## encounter complex of NiCl2 and HBr en route to the oxidative-addition product NiHBrCl2 in the gas phase, in the S = 1 spin state
ωB97X-D3(BJ) results
molar entropy at 298 K and 1 bar referenced to the isolated reactants: -103.8 J/(mol K)
total Hirshfeld charge of the reactant 1 fragment: -0.25 e
N_α − N_β on the first reactant fragment: 1.93

## encounter complex in the gas-phase protolytic reaction of PtF6 with PH3 yielding Pt(PH2)F5 and HF, in the S = 1 spin state
ωB97X-D3(BJ) results
molar entropy at 298 K and 1 bar referenced to the isolated reactants: -114.1 J/(mol K)
length of the extra fluorine-phosphorus bond connecting the two reaction partners: 2.03 Å
Mayer bond order (MBO) of the additional F–P bond linking the reactants: 0.43
total Hirshfeld charge of the reactant 1 fragment: -0.45 e
N_α − N_β on the first reactant fragment: 1.21